We ran AM05 on Ru10SiGe (space group C2/m) (remark: doubtful: it includes the strain energy of another functional's geometry) and found that its ΔE_mix vs. Cmmm Ru5Si and Cmmm Ru5Ge is 1.517 meV/atom.